Calculated properties

- PbSnLa4O10 in P2/m: DFT-LDA hole mass (harmonic mean over directions) 1.695 m_e
- ordered AlTe0.5Se0.5 in P-6m2: r2SCAN+D3(BJ) hole mass (harmonic mean over directions) 0.434 m_e
- FeCuBr2I2 in P1, +1% (001) biaxial strain: HSE03 hole mass (harmonic mean over directions) 2.311 m_e, largest spin moment on one atom 3.919 μB
- PdRbCsH4 in I-4m2: r²SCAN (remark: doubtful) hole mass (harmonic mean over directions) 6.907 m_e
- C10H8As3O6V in C2: r2SCAN+D3(BJ) (remark: doubtful) hole mass (harmonic mean over directions) 4.241 m_e
- CaBaNH in P6_3mc, +1.2% [0001] uniaxial strain: GGA-PBEsol hole mass (harmonic mean over directions) 1.749 m_e, energy relative to the unstrained cell 0.511 meV/atom, uniaxial stress, positive in tension 0.851 GPa
- ordered Rb1.5Na0.5AuSb in Pm: v2-sregTM (remark: doubtful) hole mass (harmonic mean over directions) 1.337 m_e
- AgCa2LiCl6 in R3, P = 0.5 GPa: LAK (remark: doubtful) hole mass (harmonic mean over directions) 4.036 m_e
- Al6Sb5As in Cm: GGA-PBEsol hole mass (harmonic mean over directions) 0.180 m_e
- ZrHgCu2S2Te2 in C2, -2.25% uniaxial deformation along [001], cell otherwise fixed: GGA-PBEsol hole mass (harmonic mean over directions) 0.530 m_e
- Al2GaBN4 in P2/m: GGA-PBEsol hole mass (harmonic mean over directions) 0.648 m_e
- ZrLi2Cs2Se4 in C222: GGA-PBEsol hole mass (harmonic mean over directions) 0.986 m_e, shear modulus (Hill average) 10.84 GPa, Young's modulus (Hill average) 26.78 GPa, Poisson's ratio (Hill average) 0.235, longitudinal speed of sound in a polycrystal 2.763 km/s
- HfAu2Cs2Se4 in C222: GGA-PBEsol hole mass (harmonic mean over directions) 0.693 m_e, shear modulus (Hill average) 16.14 GPa, Young's modulus (Hill average) 40.77 GPa, Poisson's ratio (Hill average) 0.263, longitudinal speed of sound in a polycrystal 2.644 km/s
- ordered GaTe0.5S0.5 in R3m, -3% [1-100] uniaxial strain: r2SCAN+D3(BJ) (remark: doubtful) hole mass (harmonic mean over directions) 0.264 m_e
- C4MnNS5 in C2/c: DFT-LDA hole mass (harmonic mean over directions) 2.519 m_e
- SnHf2SSe5 in P3m1, +1% (0001) biaxial strain: r2SCAN+rVV10 hole mass (harmonic mean over directions) 0.303 m_e
- BeSnPAs in I212121: r²SCAN hole mass (harmonic mean over directions) 0.202 m_e
- Fe3TiHfSb2 in R3m: revTPSS hole mass (harmonic mean over directions) 0.619 m_e, median energy of the optical transitions 2.299 eV
- ordered CdSe0.2Te0.8 in I-4: r²SCAN hole mass (harmonic mean over directions) 0.211 m_e
- Cs2SH2Br4 in I4/mmm: TASK hole mass (harmonic mean over directions) 3.843 m_e
- Al2Ga3YN6 in C222: TASK (remark: doubtful) hole mass (harmonic mean over directions) 2.030 m_e
- Rb2TeO2F4 in I4/m: r²SCAN (remark: doubtful) hole mass (harmonic mean over directions) 6.053 m_e
- CuK2C2O6 in Fdd2, P = 3 GPa: r²SCAN (remark: doubtful: the result may have an error that comes from the set-up or the analysis) hole mass (harmonic mean over directions) 4.410 m_e
- SrSbO3 in C2/m: rSCAN (remark: doubtful) hole mass (harmonic mean over directions) 0.833 m_e